DFT results

- In6P3NSb2 (#156): PET-MAD-S 1.6 (machine-learned potential) softest optical mode frequency at q = 0 (negative if unstable) 25.68 cm-1